Calculated properties

α-cristobalite SiO2(101) with 4.9 single silanols per nm², surface O atom (bonded to Si, and to Zn of the adsorbate; 0.3 Å below the adsorbate-free surface's top heavy atom) beside the adsorbed product of the step O-SiMe3* + ZnEt2 → O-ZnEt* + SiMe3Et (earlier: SiMe3(NMe2) binds at O-H and loses NMe2 as HNMe2), coverage 0.61 per nm² / r²SCAN ΔSCF on r²SCAN+rVV10 geometries (remark: its lab check passed, but had no case like this; the product may have lower forms) / O 1s XPS peak position on a binding-energy scale zeroed at the adsorbate-free surface's vacuum level and calibrated with one measured line: 536.33 eV / XPS chemical shift of O 1s from the substrate component: -1.64 eV / O 1s BE shift from the substrate line (initial-state part only): -1.21 eV / relaxation contribution to the O 1s chemical shift with respect to the substrate peak: -0.43 eV
amorphous In-Ga-Zn oxide (In:Ga:Zn = 4:2:3), H atom (of a hydroxyl; nearest O at 0.971 and 2.55 Å; its O has In at 2.22 Å (which has 6 O), In at 2.29 Å (6 O), In at 2.36 Å (7 O)) at interstitial H (charge +1; as a hydroxyl; nearest metals In at 2.7 Å, Ga at 2.7 Å, In at 2.8 Å, In at 2.8 Å and Ga at 3.2 Å) / LAK on r²SCAN geometries (remark: such values missed their lab check, which had only other elements; a learned potential made the glass) / ²H quadrupole coupling constant C_Q: 0.287 MHz / quadrupolar asymmetry parameter ηQ: 0.03
platinum (Pt) (space group Fm-3m, cubic), self-supporting film (orientation (111), thickness 0.68 nm), 3-layer slab / RPBE on rescaled PBEsol geometries / density of states at the Fermi level: 2.60 states/(eV atom)
breakup of the free diatomic anion RhH⁻ into Rh⁻ and a neutral hydrogen atom / ωB97M-V//ωB97X-D3(BJ) (remark: not checked against measurements; an atom's spin-orbit lowering may be too small) / dissociation energy (T = 0 K): 2.76 eV
pair of neutral Mn and Pt atoms in vacuum, lowest-energy electronic solution found, classical scattering integral over the repulsive part of the pair potential, energy as ECM / scalar-relativistic r²SCAN (remark: not checked against measurements) / diffusion cross-section Q⁽¹⁾ at E = 100 eV: 4.15 Å² / diffusion cross-section Q⁽¹⁾ at E = 300 eV: 2.71 Å² / diffusion cross-section Q⁽¹⁾ at E = 1000 eV: 1.57 Å² / diffusion cross-section Q⁽¹⁾ at E = 3000 eV: 0.873 Å²
amorphous HfO2 with 6.7 OH per nm², reaction HfCl4 → HfCl3* + Cl* at a full inhibitor layer of ethanol (bound by EtOH + OH* → C2H5O* + H2O; 5.9 per nm²), less one molecule per cell,, 1.19 nm² cell / optB88-vdW//r²SCAN+rVV10 (remark: not checked against measurements; one patch of a glass that a learned potential made; the top may be a constrained point on the way into the layer) / TS energy relative to separated reactants: -0.75 eV / shift of the transition-state energy by the inhibitor, inhibited less uninhibited surface, each at its best site: 1.25 eV
a-InGaZnO4 at a low density of 5.53 g/cm³, 24 Zn atoms, defect-free, melt-quenched sample 1 / DFT-r2SCAN (remark: not checked against measurements; a learned potential made the glass) / rms deviation of per-atom initial-state Zn 1s shifts from their mean: 0.25 eV / minimum minus mean Zn 1s binding energy in the initial-state approximation: -0.46 eV / initial-state EB,max − ⟨EB⟩ for the Zn 1s level of these atoms: 0.42 eV
AlH2Cl adsorbed on Al-terminated γ-TiAl(110) / RPBE//rev-vdW-DF2 (remark: the same calculation in rev-vdW-DF2 missed its lab check on binding energies; a bond is so stretched that an adsorbate may be little more than its pieces) / harmonic free energy of adsorption at 10 Pa and 200 °C: -0.28 eV / harmonic free energy of adsorption at 10 Pa and 300 °C: -0.02 eV / harmonic free energy of adsorption at 10 Pa and 400 °C: 0.23 eV
β-Si3N4(0001) with 6.0 OH and 6.0 NH per nm², reaction O-H* + MoO2Cl2 → O-MoO2Cl* + HCl at a full inhibitor layer of (dimethylamino)trimethylsilane (bound by SiMe3(NMe2) + H* → SiC3H9* + C2H7N; 2.0 per nm²), 1.50 nm² cell, gas at 10 Pa / transition-state theory on r²SCAN+rVV10 (remark: not checked against measurements; from a constrained structure, not a true saddle; the slab has a lower form; with estimated vibrations) / log10 of the net rate per site in s⁻¹ at 250 °C, ignoring competing reactions: -7.7 / log10 of the net rate per site in s⁻¹ at 400 °C, ignoring competing reactions: -6.1 / log10 of the net rate per site in s⁻¹ at 550 °C, ignoring competing reactions: -5.0
α-germanium, substitutional nitrogen neighboring substitutional silicon, total magnetic moment 0 μB for q = +1 and 1 μB for q = 0 / HISS (remark: other motions may carry the capture; the carrier moves to other atoms on the way, and a lower barrier may exist; such barriers missed their lab check, and real ones can be far lower) / Eb (Marcus), electron capture, q = +1: 0.22 eV
pristine GaAs(110), C atom (bonded to 3 H and C; one of 2 alike) of intact adsorbed acetylacetone (enol), surface concentration Γ = 0.74 nm⁻² / HSE06 ΔSCF on r²SCAN+rVV10 geometries (remark: its lab check passed, but had no case like this) / C 1s XPS peak position on a binding-energy scale zeroed at the adsorbate-free surface's vacuum level and calibrated with one measured line: 290.49 eV
Si vacancy with added H near the interface of HfO2/SiO2 on Si0.75Ge0.25(001) strained to Si, 3.1 Å into Si0.75Ge0.25 from interface 1 (top (001) face of Si0.75Ge0.25, in contact with SiO2) / DFT-HSE06 (remark: one site in one model; a metastable level; this method missed its lab check) / energy of the 0/-1 transition level relative to the valence-band edge of Si0.75Ge0.25: 0.44 eV
gas-phase reaction Cu(OiPr) → Cu(OH) + propene / transition-state theory on CCSD(T)//ωB97M-V (remark: not checked against measurements) / log10 of the HPL rate constant k∞ in s⁻¹ at 200 °C: -11.6 / log10 of the HPL rate constant k∞ in s⁻¹ at 300 °C: -7.2 / log10 of the HPL rate constant k∞ in s⁻¹ at 400 °C: -4.0
N2_S defect in free-standing single-layer 2H-MoS2 / r²SCAN+rVV10 (remark: the same atoms are lower as another defect; such values missed their lab check) / (0/+) CTL above the VBM: 0.11 eV / (0/+) CTL below the CBM: 1.66 eV / ε(+1/0) vs. vacuum: -6.05 eV / (−/0) CTL above the VBM: 1.84 eV / (−/0) CTL below the CBM: -0.07 eV / ε(0/-1) vs. vacuum: -4.32 eV
a-In–Ga–Zn–O with cation ratio In:Ga:Zn = 1:1:2, O atom (bonded to 2 In and 1 Ga at 1.83 to 2.16 Å), defect-free, melt-quenched sample 6 / HSE06 on r²SCAN geometries (remark: such values missed their lab check; a learned potential made the glass) / C_Q(¹⁷O): 6.13 MHz
the reaction Ni(iPr-dad)2* → Ni(iPr-dad)* + iPr-dad* on Ni/Si-terminated NiSi(111), iPr-dad: 1,4-diisopropyl-1,4-diazabutadiene / harmonic transition-state theory on RPBE//rev-vdW-DF2 (remark: the path may rise further; only an estimate, as no saddle converged; the reactant is unbound in this method, so this means little) / log10 k_fwd (s⁻¹) at 200 °C: 8.4 / log10 k_fwd (s⁻¹) at 300 °C: 9.0 / log10 k_fwd (s⁻¹) at 400 °C: 9.5
antiparallel bilayer of BN in Ab Ba stacking, registry given bottom first, anions in caps / r²SCAN+rVV10 / vertical separation between the closest atomic planes of neighboring layers: 3.302 Å / frequency of the shearing vibration between rigid layers: 34.7 1/cm / layer-breathing phonon frequency with the layers treated as rigid: 87.0 1/cm
CF2CH2OH⁻ formation by electron attachment to gas-phase CF3CH2OH with loss of a neutral fluorine atom, parent molecule: 2,2,2-trifluoroethanol / PBE0-D3(BJ)//ωB97X-D3(BJ) (remark: not checked against measurements) / thermochemical onset at 0 K: 4.28 eV
Cl-terminated Si0.5Ge0.5(100)-(2×1) (one Cl per dimer atom), one impact of a neutral 25 eV Ar atom, incident along the normal, aimed at a point 0.1 Å from the highest atom, which is Cl, on a line that passes 0.10 Å from Cl 2.0 Å above the top and 0.75 Å from Ge at the top, slab at 0 K / r²SCAN molecular dynamics (remark: not checked against measurements; one trajectory, not a mean) / number of the slab's bonds left broken (between the atoms that remain, after relaxing): 6 / number of new bonds in the slab (between the atoms that remain, after relaxing): 8
reaction Ru(acac)2(CO)2(g) + 6 Al(C2H5)3(g) → RuAl6(s) + 2 CH3CCC(CH3)O(g) + 11 C2H4(g) + 7 C2H6(g) + 2 CO(g) + H2(g) + 2 H2O(g), acac: acetylacetonate / ωB97M-V with measured sublimation enthalpies and rev-vdW-DF2's formation energy of the solid (remark: this method missed its lab check) / ΔH_298K for the reaction: 7.15 eV
Ru(0001)/C/Ru(0001) sandwich (hcp Ru, 7 C atoms per nm²), bottom layer named first, in-plane close-packed directions parallel / r²SCAN + Landauer transport (remark: this method missed its lab check on sharp joins of pure metals; an idealized interface) / area-specific resistance: 0.510 fΩ m² / electron reflection coefficient R (mean): 46.4 % / Landauer conductance per unit area: 0.9098 ×10¹⁵ S/m²
sublimation 1/2 Rh2(C11H19N2)4(s) → RhC22H38N4(g) (C11H19N2 has SMILES CC(C)(C)c1cc(C(C)(C)C)[n-]n1), C2/c molecular crystal with 2 formula units in the primitive unit cell / PBE0-D4//rev-vdW-DF2 (remark: the same calculation in rev-vdW-DF2 missed its lab check on differences between like compounds) / static-lattice sublimation energy: 308.8 kJ mol⁻¹ / Δ_subH at 298 K: 303.2 kJ mol⁻¹
(2×1)-reconstructed Si(100) surface with each dimer atom capped by a single H, etch step (*Si)2(*SiH)Si(OCH3) + HF(g) → (*Si)2SiF(OCH3) + *SiH2 (HF breaking the Si-Si dimer bond), simulation cell of 1.18 nm² / HSE06-D3(BJ)//r²SCAN+rVV10 (remark: not checked against measurements) / energy of adsorption before reaction (negative = favourable): -0.44 eV / reaction energy from separated reactants to product: -1.32 eV
WHOCl3 on W(110) / optB88-vdW//rev-vdW-DF2 (remark: the same calculation in rev-vdW-DF2 missed its lab check; some starts fell apart, so it may be short-lived) / formation energy taking W(s), HCl(g), H2O(g) and H2(g) as the reference states: -5.54 eV